Computed values

1. orthorhombic Ag5 Bi1 Pd6(010) (Cmmm), 18.7-Å-thick slab: HSEsol calculated band gap 0.00 eV
2. I2 S2 Zr1, free-standing 2D crystal: HSE12 ionization potential 6.95 eV
3. tetragonal Ca5 Se4 Te1(001) (I4/m), 9.0-Å-thick slab: DFT (PBEsol) surface energy 0.40 J/m2
4. orthorhombic Al8 Cu1 Ti2 W1 (Amm2): DFT (r2SCAN) density of states within about 0.4 eV of the Fermi level 0.403 states/eV per atom
5. trigonal Hf1 Ta2 Te8 Zr1 (P-3m1): HSE06+D3(BJ) density of states within about 0.4 eV of the Fermi level 0.384 states/eV per atom
6. HfZrCuSi4, (001) film, about 7 Å thick (on the ordered crystal's own axes), with Ag for the outermost Cu: HISS calculated band gap 0.00 eV
7. Ag2 Al1 Mn2 S6, (010) thin film, around 10 Å in thickness, indices relative to the ordered structure's axes, outermost S exchanged for Se: hybrid DFT (HSE06) largest spin moment on one atom 3.344 μB
8. V2Ti2O7 (C2/m): DFT (r2SCAN) formation energy -2.93 eV/atom
9. trigonal F6 Ti1 Zn1 (P-31c), aluminum dopant on a titanium site, 1 in every 6 substituted: PBE0 calculated widest gap near the Fermi level 5.859 eV, calculated gap between filled and empty levels 1.491 eV, net spin moment of the cell 1 μB, largest spin moment on one atom 0.152 μB
10. tetragonal Cu1 Pt4(110) (I4/m), 8.6-Å-thick slab: MEAM (force field) surface energy 2.44 J/m2
11. tetragonal Hf3 Ir1 Mn2 (P4/mmm): DFT (PBEsol) density of states within about 0.2 eV of the Fermi level 0.728 states/eV per atom, spin polarisation near the Fermi level -39.70 %, largest spin moment on one atom 0.380 μB
12. orthorhombic B2 Nb1 Ni1 (Pnma), aluminum dopant on a nickel site, Al doping level: 12.5%: DFT (r2SCAN) density of states within about 0.4 eV of the Fermi level 0.347 states/eV per atom
13. monoclinic Cl4 Hf1 Zr1 (Pm): MACE-MPA-0+D3(BJ) (machine-learned potential) (remark: doubtful: it relaxed to a cell whose proportions differ from the given one's by over 8%) energy of mixing from ZrCl2 and HfCl2 in the Fmm2 structure -3.818 meV/atom
14. TlNO2 (P3121): vdW-DF formation energy -0.58 eV/atom [observed: TlNO2 (cubic, Pm-3m): formation enthalpy = -0.368 eV/atom (298 K)]
15. monoclinic Ca1 F12 Sb2 (C2), neutral oxygen interstitial defect, 45-atom supercell, referenced to the pure elements: rVV10 formation energy 2.24 eV
16. monoclinic Au2 In1 Ni2 (C2/c): r2SCAN+SOC density of states within about 0.4 eV of the Fermi level 0.628 states/eV per atom
17. monoclinic As1 Sb1 Se2 U2(010) (P21/m), 4.0-Å-thick slab: DFT (PBEsol) work function 4.41 eV
18. B19 VPt(001) (Pmma), 4.7-Å-thick slab: rev-vdW-DF2 calculated band gap 0.00 eV
19. SrPtZn (P4/nmm), (100) surface, 4.3 Å film: DFT (PBEsol) density of states within about 0.2 eV of the Fermi level 0.324 states/eV per atom
20. triclinic Cr1 N6 Ti3 Zr2 (P-1): DFT (PBEsol) density of states within about 0.4 eV of the Fermi level 0.410 states/eV per atom, spin polarisation near the Fermi level -1.73 %, largest spin moment on one atom 1.763 μB
21. rhombohedral At2 Cd1 (R-3m): r2SCAN+rVV10 hole mass (harmonic mean over directions) 0.670 m_e
22. orthorhombic Cu4 In4 S7 Se1 (Imm2): hybrid DFT (HSE06) onset of strong absorption (10 per μm) 2.443 eV, reflectance at 589 nm 23.36 %, refractive index at 589 nm 2.835, extinction coefficient at 589 nm 0.299, refractive index at 193 nm 2.491, extinction coefficient at 193 nm 1.495
23. Cs2TeCl4I2 (I4/mmm): hybrid DFT (HSE06) lattice constant a 8.097 Å, lattice constant c 10.82 Å
24. monoclinic Al2 Pd1 Pt8(001) (C2/m), 11.9-Å-thick slab: optB88-vdW work function 5.03 eV
25. 4H-Ge, tungsten substitutional (site 2 of 2), 1 in every 32 substituted: DFT (PBEsol) net spin moment of the cell 1.997 μB, largest spin moment on one atom 1.086 μB
26. trigonal P1 Te2 Y3(10-10) (P-3m1), 7.1-Å-thick slab: hybrid DFT (HSE06) (remark: doubtful: it includes the strain energy of another functional's geometry) surface energy 1.06 J/m2
27. tetragonal Ag2 Au1 (I41/amd), neutral silver antisite on the gold site, 24-atom supercell: hybrid DFT (HSE06) density of states within about 0.4 eV of the Fermi level 0.257 states/eV per atom
28. orthorhombic Co1 V5 (Cmmm): vdW-DF3-opt2 density of states within about 0.2 eV of the Fermi level 0.967 states/eV per atom
29. Cu2 Ir1 Mg4, (0001) thin film, ≈14-Å-thick layer, indices in the ordered crystal's lattice basis: optB88-vdW density of states within about 0.2 eV of the Fermi level 0.529 states/eV per atom
30. orthorhombic Cl1 I2 Li3 (Imm2), neutral missing iodine atom, 30-atom supercell, referenced to the pure elements: r2SCAN+rVV10 (remark: doubtful: it includes the strain energy of another functional's geometry) formation energy 4.21 eV
31. LiUN2 (I41/amd): DFT (r2SCAN) density of states within about 0.4 eV of the Fermi level 0.274 states/eV per atom, spin polarisation near the Fermi level 97.09 %, largest spin moment on one atom 0.910 μB
32. rhombohedral Cu1 Pd2 Sn4(0001) (R-3m), 9.0-Å-thick slab: DFT (r2SCAN) work function 4.20 eV